Q: What does r2SCAN+rVV10 give for MgSiI₄ [No. 13]?
A: The magnetization M is 0.00 μ_B/atom.

Task: estimate the r2SCAN+rVV10 result for ZrPtAu [No. 63].
Answer: formation energy with respect to competing phases -51 meV per atom and D(EF) 0.32 per eV per atom